Calculated properties

When Si₃Ge₃N₈ (Cc) is calculated with hybrid DFT (HSE06) (remark: doubtful: it includes the strain energy of another functional's geometry), the ΔH_mix relative to Si₃N₄ (P31c) and Ge₃N₄ (P31c) is 1.284 meV atom⁻¹.
We ran hybrid DFT (HSE06) on AlMoTi₂ (P4/mmm) and found that its lowest optical phonon frequency at Γ (imaginary shown as negative) is 163.5 1/cm.